DFT results

Formula & Space group & Functional & Volume [Å³/atom] \\
\hline
NbWGe₂Si₂ & P4mm & r2SCAN & 15 \\
Rh₂CoSb & I4/mmm & LDA & 14 \\